Calculated properties

- CsFrH2O2 (Cm): HSE12s (remark: doubtful: it includes the strain energy of another functional's geometry) formation energy referenced to the Cmc21 phases of FrHO and CsHO 1.287 meV/atom